Calculated properties

formula & symmetry & system & theory & remark & surface energy per unit area [J m-2] & expt. \\
\hline
ZrTa5Nb4 & P4/mmm & (110) surface, 9.3 Å film & DFT (LDA) & doubtful: it includes the strain energy of another functional's geometry & 2.51 & - \\
(110) CaLa2Ni4Ga2 surface & C2/m, no. 12 & 7.6 Å thick & DFT-PBEsol & - & 1.34 & - \\
(110) ZrAu2Ga surface & Fm-3m, no. 225 & 4.6 Å thick & r2SCAN+rVV10+SOC & doubtful: it includes the strain energy of another functional's geometry & 1.36 & - \\
(001) Te surface & Pm-3m, no. 221 & 9.5 Å thick & HSE12s+SOC & doubtful: it includes the strain energy of another functional's geometry & 0.11 & - \\
HfTa2Al2 & P4/mbm & (101) surface, 10.8 Å film & r2SCAN+SOC & doubtful: it includes the strain energy of another functional's geometry & 2.47 & - \\
(110) α-ZrSi surface & - & 9.9 Å thick & DFT (LDA) & doubtful: it includes the strain energy of another functional's geometry & 2.14 & - \\
(010) Ru3CuAl8 surface & Immm, no. 71 & 12.5 Å thick & AM05 & doubtful: it includes the strain energy of another functional's geometry & 1.89 & - \\
(110) Zr3Cu4Al2 surface & C2/m, no. 12 & 7.6 Å thick & MACE-MPA-0 (machine-learned potential) & - & 1.68 & - \\
(001) RhGa4 surface & P-42_1c, no. 114 & 9.7 Å thick & SevenNet-0 (machine-learned potential) & - & 0.91 & - \\
(10-11) Ni surface & R-3m, no. 166 & 10.5 Å thick & DFT-PBEsol & - & 2.41 & Ni (Fm-3m): mean surface energy = 1.81 J/m² (solid-vapor, at the melting point) \\
CaTaGe & P4/nmm & (101) surface, 3.6 Å film & DFT (r2SCAN) & - & 1.66 & - \\
(001) cubic PdSe2 surface & - & 6.2 Å thick & DFT-PBEsol & - & 0.32 & - \\